Simulation summary

- diamond cubic Si (Fd-3m), Se on Si's site next to interstitial H, in its lowest form at each charge: HSE relaxation volume ΔV_rel of the 0 charge state 8.1 Å3, biaxial strain coefficient of the formation energy, (001) plane, tensile strain positive, charge state q = 0 -62 meV/%, minimum ∂E_form/∂ε over orientations, uniaxial tension along [110] with lateral relaxation, charge state 0 -30 meV/%, strain derivative of the defect formation energy for uniaxial stress along [110] (tensile strain positive), charge state 0, maximum over defect orientations -28 meV/%
- reaction of Nb(OH)Cl4 with H2O to form Nb(OH)2Cl3 and HCl in the gas phase: transition-state theory with Eckart tunneling on CCSD(T)//ωB97X-D3(BJ) (remark: the same calculation in ωB97M-V missed its lab check on rates; its basis overbinds saddles with such heavy atoms, so the barrier is probably too low) log₁₀ of the second-order rate constant (cm³ molecule⁻¹ s⁻¹) in the infinite-pressure limit at 100 °C -15.3, log₁₀ of the second-order rate constant (cm³ molecule⁻¹ s⁻¹) in the infinite-pressure limit at 200 °C -15.0, log₁₀ of the second-order rate constant (cm³ molecule⁻¹ s⁻¹) in the infinite-pressure limit at 300 °C -14.7, log₁₀ of the second-order rate constant (cm³ molecule⁻¹ s⁻¹) in the infinite-pressure limit at 400 °C -14.5
- monoclinic HfO2 (P21/c), barium incorporated on the hafnium sublattice adjacent to hydrogen in an interstitial position, charge 0, spin 1/2, about C1 symmetry, nucleus: O with 3 Hf at 2.00 to 2.88 Å, 1 O at 2.04 Å and 1 Ba at 2.44 Å, 2.04 Å from the atom with the most spin: DD-PBE0 on HSE06 geometries (remark: this charge is never the stable one) isotropic ¹⁷O hyperfine constant A_iso -64.7 MHz, ¹⁷O dipolar hyperfine coupling T (A∥ = a_iso + 2T) -71.6 MHz, ¹⁷O NQCC -6.24 MHz, spin-up minus spin-down electron count in the atom's Voronoi cell 0.423 electrons
- layered hexagonal phase of AlN containing calcium at 16.7% and zirconium at 16.7% of the cation sites, constrained to stay flat, -1% biaxial strain relative to the wurtzite phase's (0001) plane, one Al32Ca8Zr8N48 SQS cell: r2SCAN+rVV10 average Bader charge of Al 2.50 e, average Bader charge of Ca 1.39 e, average Bader charge of Zr 2.29 e, average Bader charge of N -2.28 e
- diffusion of the pair of substitutional Sb and a vacancy on Si sites in bulk tetragonal WSi2: GGA-PBEsol (remark: the same calculation in r2SCAN missed its lab check) activation barrier for migration 1.06 eV
- beta-Ga2O3, fluorine incorporated on the oxygen sublattice adjacent to iron incorporated on the gallium sublattice, charge 0, spin 2, on the O site with 3 Ga at a mean 1.91 Å and the Ga site with 6 O at a mean 2.00 Å, about C1 symmetry, nucleus: Ga with 4 O at 1.81 to 1.86 Å, 3.37 Å from the atom with the most spin: r2SCAN on HSE06 geometries (remark: the isotropic part lacks core polarization; in a test radical the isotropic part was over 25% off the all-electron value) gallium-69 contact hyperfine constant 13.2 MHz, Ga-69 dipolar hyperfine constant A_dip (A∥ = A_iso + 2A_dip) 0.73 MHz
- Hf(NH3)F* → HfF* + NH3* on Hf/N-terminated HfN(100): harmonic transition-state theory on rev-vdW-DF2 (remark: this method missed its lab check on barriers) log10(k_f/s⁻¹) at 200 °C 3.9, log10(k_f/s⁻¹) at 300 °C 5.5, log10(k_f/s⁻¹) at 400 °C 6.6, log10(k_rev/s⁻¹) at 300 °C, per site at unit coverages 5.8
- Ag at the coincidence interface of Mo(110) with Ta-terminated WC-type TaN(0001), substituting on the most open Mo site, one solute atom per 1.05 nm², matched at 15:14 surface cells, rotated by 0.4°, TaN strained by 1.4% and -0.7%: r²SCAN (remark: not checked against measurements; an idealized interface, with no sites tried inside the TaN) segregation energy relative to a substitutional site in bulk Mo (negative = favorable segregation) -0.28 eV
- a-In-Ga-O (cation ratio In:Ga = 1:2), Ga atom (bonded to 5 O at 1.90 to 1.97 Å), defect-free, melt-quenched sample 8: LAK on r2SCAN geometries (remark: such values missed their lab check; a learned potential made the glass) gallium-71 quadrupolar coupling C_Q 15.0 MHz
- baddeleyite (ZrO2), arsenic incorporated on the oxygen sublattice, threefold-coordinated O site, charge state +5, As relaxed off-site into an interstitial–vacancy-like configuration, free-carrier scattering neglected, defect concentration 1×10²⁰ cm⁻³, directionally averaged: HSE06 (partly with r2SCAN force constants) + T-matrix and Boltzmann transport (remark: the same calculation in r2SCAN missed its lab check on dopants that give free carriers; the defect's scattering is probably a little low; the host's anharmonic force constants fit less well than usual) relative reduction in κ_ph (300 K) 32 %, 300 K thermal resistivity rise due to defects 45 m K/kW
- MgO (Fm-3m), Na on Mg's site next to Na on Mg's site, charge -1, spin 1/2, about C2v symmetry, nucleus: Mg with 6 O at 2.09 to 2.11 Å, 3.43 Å from the atom with the most spin, mean of 2 alike: HSE (remark: HSE06, which gave the structure, may spread the hole too far; the isotropic part lacks core polarization) A_iso(²⁵Mg) 0.58 MHz, anisotropic ²⁵Mg hyperfine coupling constant b (A∥ = a + 2b) -0.10 MHz
- cubic AlRu (Pm-3m), C_i–C_i defect pair, CsCl prototype, 108-site supercell, pair distance 3.64 Å, 1 common host neighbour, both C coordinated by 2 Al and 4 Ru: RPBE on rescaled r2SCAN geometries (remark: not checked against measurements) E_bind (> 0 attractive, < 0 repulsive) -0.132 eV
- zinc-blende GaP (F-43m), Si on Ga's site next to a vacancy of Ga, charge -2, Cs symmetry, atom: the defect's Si, with 4 P as neighbours: r²SCAN maximum eigenvalue of the atom's 3×3 on-site Hessian block (all other atoms frozen) 15.5 eV/Å², intermediate principal value of the onsite force-constant tensor Φ_ii (all other atoms clamped) 12.7 eV/Å², minimum principal value of the onsite force-constant tensor Φ_ii (all other atoms clamped) 12.6 eV/Å²
- rutile SnO2 (P42/mnm), Zn on Sn's site, charge +1, spin 3/2, about Cs symmetry, nucleus: Zn with 3 O at 1.94 to 1.95 Å, part of the defect, 2.36 Å from the atom with the most spin: HSE (remark: a lower, rearranged state exists) zinc-67 nuclear quadrupole coupling constant (NQCC) 26.9 MHz, η 0.26, spin-up minus spin-down electron count in the atom's Voronoi cell -0.004 electrons, local s-channel spin population (PAW-sphere projection) -0.004 electrons, N_p↑ − N_p↓ in the atom's PAW sphere -0.006 electrons, d-orbital spin population in the atom's PAW sphere 0.007 electrons
- amorphous 2:3:1 indium-gallium-zinc oxide, Ga atom (neighbours O at 1.87, 1.92, 2.02 and 2.12 Å; H at 1.63 Å; nearest metal In at 3.02 Å; 1.63 Å from the defect) at an O vacancy holding one H (charge +1; as H on metal; the missing O was bonded to 1 In and 2 Ga; nearest metals Ga at 1.6 Å, In at 2.5 Å, Ga at 2.8 Å, Ga at 2.8 Å and In at 3.2 Å): HSE06 on r2SCAN geometries (remark: such values missed their lab check; a learned potential made the glass; includes a lasting rearrangement of the glass) gallium-71 quadrupolar coupling C_Q -27.5 MHz, quadrupole asymmetry parameter η 0.64
- adsorbate-free GaN(10-10), ordered monolayer of the thiol C2H6S (R-SH → RS* + H*, R = ethyl, H* on a surface anion), 3.04 × 10¹⁴ molecules/cm², 1 per cell: rev-vdW-DF2 (remark: this kind of calculation missed its lab check; such changes were mostly too negative) coating-induced vacuum level shift without band bending -0.34 eV
- beta-Si3N4 (P63/m), boron incorporated on the silicon sublattice adjacent to hafnium incorporated on the silicon sublattice, charge 0, spin 1/2, about Cs symmetry, nucleus: Si with 4 N at 1.69 to 1.76 Å, 1.76 Å from the atom with the most spin: HSE spin-up minus spin-down electron count in the atom's Voronoi cell 0.007 electrons, local s-channel spin population (PAW-sphere projection) -0.003 electrons, N_p↑ − N_p↓ in the atom's PAW sphere -0.006 electrons, d-orbital spin population in the atom's PAW sphere 0.007 electrons
- ordered Hf0.5Zr0.5O2 (Pc), fluorine incorporated on the oxygen sublattice adjacent to hydrogen in an interstitial position, O position, neighbour shell 1 Hf + 2 Zr averaging 2.11 Å, spin moment 1 μB at q = +1, 0 μB at q = 0, metastable at q = +1: r²SCAN (remark: one charge is never the lowest (negative U)) configuration coordinate displacement ΔQ for the +1/0 transition 3.41 amu^½ Å, maximum ionic displacement between the +1 and 0 charge states 0.53 Å
- Si–N bond scission by N(CH3)4⁺/OH⁻ in water for the Si(NH2)(OH)2-NH2 cluster model of silicon nitride, microsolvated by 3 additional H2O, c(preassociated etchant) = 1 mol/L, associative path: PBE0-D3(BJ)/SMD//B3LYP-D4 (remark: this method missed its lab check; ωB97M-V's Si-N barriers are far below those from measured etch rates) effective activation Gibbs energy at 25 °C (maximum rise above the lowest preceding minimum, reactants included) 61.8 kJ mol⁻¹, log₁₀(k_TST/s⁻¹) per bond (25 °C, [preassociated etchant] = 1 M) 2.0
- a-In-Ga-O (cation ratio In:Ga = 2:1), In atom (bonded to 5 O at 2.07 to 2.23 Å), defect-free, melt-quenched sample 8: r2SCAN with semicore states (remark: such values missed their lab check, which had only other elements; a learned potential made the glass; the sign means little, as η is near 1) QCC C_Q for In-115 169 MHz
- Ge-Ge scission by OH⁻(aq) (Ge model cluster: GeH2(GeH3)-GeH3), no further explicit waters, etchant at 1 mol/L, an alternative to the lowest path found, direct path with no adduct: ωB97M-V/C-PCM//B3LYP-D4 (remark: this method missed its lab check; with so few waters the barrier may be far off; ωB97M-V's barriers for Ge and SiGe are far above those from measured etch rates) effective activation Gibbs energy at 25 °C (maximum rise above the lowest preceding minimum, reactants included) 50.7 kJ mol⁻¹
- thermal ALD of TiN on N/Ti-terminated TiN(100) from Ti(CH3)2Cp2, then (CH3)3CNH2, doses: 10 Pa for 2 s then 100 Pa for 10 s, with 5 s purges: a mean-field microkinetic model on rev-vdW-DF2 (worse than guessing on published processes) (remark: this model missed its lab check; the model lacks some of a nitride's states, so a lack of growth may be false; the model has no sink for the precursor's carbon, so any that stays limits growth; no growth of TiN, with solid C favoured; that may be false, as this functional puts deposition too far uphill) net number of N atoms deposited per unit area per cycle at 200 °C 0.00 atoms/nm², net number of Ti atoms deposited per unit area per cycle at 200 °C 0.00 atoms/nm², net number of N atoms deposited per unit area per cycle at 300 °C 0.00 atoms/nm², net number of Ti atoms deposited per unit area per cycle at 300 °C 0.00 atoms/nm²
- 4H-SiC(000-1) with one H per top C atom, after an uptake of 6.1 O nm⁻², removal of one surface atom as CO2(g), 0.98 nm² surface cell: RPBE//r2SCAN+rVV10 (remark: not checked against measurements; a rebuilt layer, which a real surface needn't reach; an upper bound; on the hexagonally stacked one of this polytype's two terraces; this coverage is unstable against its neighbours, or a lower structure was missed) ΔE_removal at the most favorable site found, with any ligands drawn from the surface -0.87 eV
- gas-phase dissociative ionization e⁻ + AlF3(PMe3) → AlF2(PMe3)⁺ + F + 2 e⁻: CCSD(T)//ωB97X-D3(BJ) (remark: not checked against measurements) thermochemical onset at 0 K 12.73 eV
- Fe_Ti–V_O at the 180° (100) DW in t-BaTiO3, ab plane clamped to a SrTiO3 substrate, net defect charge +1, positions (0.5, 0.5, 0.5) and (0, 0.5, 0.5) in the non-polar parent unit cell, 65 Å² of wall per defect pair, wall kept flat as it moves: r2SCAN on r2SCAN+rVV10 geometries (remark: not checked against measurements) domain-wall propagation barrier in the absence of the defect, at equal wall area 0.337 eV
- clean (001)-oriented C54 TiSi2 surface, O atom (in Cl2MoO; bonded to Mo, and to Si and Ti of the surface) of reacted MoOCl4 (split into Cl2Mo (on Si and Ti), O (on Si and Ti) and 2 × Cl (on Ti)), surface concentration Γ = 0.64 nm⁻²: r2SCAN ΔSCF on r2SCAN+rVV10 geometries (remark: its lab check passed, but had no case like this; the thin slab distorts; the surface is metastable, as it has a lower form; other products may be lower) O 1s core-level binding energy (CLBE, Fermi-level reference, aligned to one measured peak) 530.19 eV
- alpha-quartz SiO2 (P3221), Zr on Si's site next to interstitial Li, charge 0, spin 1/2, about C2 symmetry, nucleus: Si with 4 O at 1.59 to 1.62 Å, 3.2 Å from the atom with the most spin, mean of 2 alike: r2SCAN on HSE06 geometries spin-up minus spin-down electron count in the atom's Voronoi cell 0.003 electrons
- gas-phase dissociative ionization e⁻ + PH(NMe2) → PH + NMe2⁺ (rearranged) + 2 e⁻: r2SCAN-D4//ωB97X-D3(BJ) (remark: not checked against measurements) thermochemical onset at 0 K 8.73 eV
- reaction AlH3(N(CH3)3)* → AlH2(N(CH3)3)* + H* on Al/Sc-terminated Al3Sc(111) precovered with 2.5 (MeCp) per nm², surface cell area 2.03 nm²: harmonic transition-state theory on optB88-vdW//rev-vdW-DF2 (remark: the same calculation in rev-vdW-DF2 missed its lab check on clean surfaces' barriers; the surface itself rearranges; may include a further rebuilding of the surface; may be too fast, as any rise to the separated fragments isn't counted) log₁₀ of the reaction probability per gas-surface collision at 300 °C, without blocking by the layer -0.1
- cubic Pt (Fm-3m), Br bound to a monovacancy, equilibrium vacancies, 1 bar Br2, compound formation excluded: PBEsol on rescaled r2SCAN geometries (remark: not checked against measurements; run without spin, though r2SCAN would give the crystal moments) base-10 logarithm of the solid solubility of bromine at 100 °C in atoms per matrix atom -38.0, base-10 logarithm of the solid solubility of bromine at 400 °C in atoms per matrix atom -22.5, base-10 logarithm of the solid solubility of bromine at 800 °C in atoms per matrix atom -15.3
- gaseous AuMe2, name: dimethylgold: G0W0@ωB97X-D3(BJ)//ωB97X-D3(BJ) (remark: not checked against measurements) negative of the energy of occupied level 1 relative to vacuum, counted from the highest, degenerate levels grouped 8.3 eV, negative of the energy of occupied level 2 relative to vacuum, counted from the highest, degenerate levels grouped 9.5 eV, negative of the energy of occupied level 3 relative to vacuum, counted from the highest, degenerate levels grouped 9.8 eV, negative of the energy of occupied level 4 relative to vacuum, counted from the highest, degenerate levels grouped 10.9 eV, negative of the energy of occupied level 5 relative to vacuum, counted from the highest, degenerate levels grouped 11.1 eV, negative of the energy of occupied level 6 relative to vacuum, counted from the highest, degenerate levels grouped 11.3 eV
- cubic Ag (Fm-3m), Sn solute substituting for Ag at the edge dislocation with Burgers vector 1/2⟨110⟩, b = 1/2⟨110⟩, line direction ⟨112⟩, slip plane (111), defect spacing of 9.9 Å along the line: GGA-PBEsol shortest interatomic distance to Sn in the bulk crystal 2.90 Å, net charge on the tin atom from Löwdin population analysis, in the bulk -0.98 e